First-principles data

Crystal	Space group	Case	Functional	HSE06-BTE average phonon linewidth normalized by frequency at 300 K with mass substitution on one element [%]	Relative coherence contribution to the lattice thermal conductivity at 300 K (BTE, HSE06, mass of one element modified) [%]	Four-phonon scattering fraction for heat-carrying phonons at 300 K (BTE, HSE06, one element's mass changed) [%]	Phonon mean free path at 50% cumulative lattice thermal conductivity at 300 K (BTE, HSE06, one element's mass changed) [nm]
monoclinic NiCu2SiO5	No. 12	temperature: 300, grain: 20, mass of: Cu, mass: 24.0	Boltzmann equation in the hybrid HSE06, with Cu's mass set to 24	2.77	9.34	9.8	50.0
trigonal BaGe4O9	No. 150	temperature: 300, mass of: Ba, mass: 45.0	Boltzmann equation in the hybrid HSE06, with Ba's mass set to 45	1.36	16.13	6.8	24.2
tetragonal NiBi2O6	No. 136	temperature: 300, mass of: Bi, mass: 96.0	Boltzmann equation in the hybrid HSE06, with Bi's mass set to 96	1.18	2.72	7.4	50.2
monoclinic Mn3Rb2O4	No. 15	temperature: 300, mass of: Rb, mass: 300.0	Boltzmann equation in the hybrid HSE06, with Rb's mass set to 300	3.37	17.89	11.6	6.4
tetragonal V8O	No. 136	temperature: 300, mass of: O, mass: 100.0	Boltzmann equation in the hybrid HSE06, with O's mass set to 100	0.36	2.40	5.0	29.8
La2SnTe	I41/amd	temperature: 300, grain: 20, mass of: Te, mass: 79.0	Boltzmann equation in the hybrid HSE06, with Te's mass set to 79	0.55	1.46	12.8	54.7
Cu2Mg(PO4)2	P1	temperature: 300, mass of: Mg, mass: 63.5	Boltzmann equation in the hybrid HSE06, with Mg's mass set to 63.5	1.75	3.94	9.4	49.5
defect chalcopyrite Ga2MnS4	-	temperature: 300, mass of: Mn, mass: 200.6	Boltzmann equation in the hybrid HSE06, with Mn's mass set to 200.6	0.92	0.65	10.2	151.3
orthorhombic Gd2SrO4	No. 62	temperature: 300, mass of: Sr, mass: 137.3	Boltzmann equation in the hybrid HSE06, with Sr's mass set to 137.3	4.13	18.93	15.9	10.6
Cu3MgFe2O8	C2/m	temperature: 300, mass of: Cu, mass: 300.0	Boltzmann equation in the hybrid HSE06, with Cu's mass set to 300	1.06	1.44	5.3	236.5
orthorhombic AuY2Te	No. 63	temperature: 300, mass of: Au, mass: 89.0	Boltzmann equation in the hybrid HSE06, with Au's mass set to 89	1.10	3.36	10.9	15.4
spinel Ni2GeO4	-	temperature: 300, mass of: Ge, mass: 28.1	Boltzmann equation in the hybrid HSE06, with Ge's mass set to 28.1	1.04	1.54	3.3	166.7
triclinic NbCuO3F	No. 2	temperature: 300, mass of: Cu, mass: 200.0	Boltzmann equation in the hybrid HSE06, with Cu's mass set to 200	2.04	4.73	10.2	33.4
orthorhombic CrFeMgO4	No. 74	temperature: 300, mass of: Mg, mass: 137.3	Boltzmann equation in the hybrid HSE06, with Mg's mass set to 137.3	1.11	1.53	2.7	169.7
SrMgCrF7	P21/c	temperature: 300, mass of: Sr, mass: 137.3	Boltzmann equation in the hybrid HSE06, with Sr's mass set to 137.3	4.80	47.00	15.0	3.0
monoclinic HgCu2GeTe2Se2	No. 5	temperature: 300, mass of: Hg, mass: 112.4	Boltzmann equation in the hybrid HSE06, with Hg's mass set to 112.4	3.45	3.94	19.4	93.8